Compound & Space group & System & Method & Bader charge of N (mean over 2 atoms 3.3 Å from the defect's centre) [e] & Bader charge of Si (mean over 2 atoms 3.4 Å from the defect's centre) [e] & Bader charge of N (mean over 2 atoms 3.8 Å from the defect's centre) [e] & Bader charge of N (one atom 3.9 Å from the defect's centre) [e] \\
\hline
beta-Si3N4 & P63/m & B on Si's site next to a vacancy of N, charge +2, on the N site with 3 Si at 1.73 Å & DFT-r2SCAN & -2.30 & 3.08 & -2.30 & -2.29 \\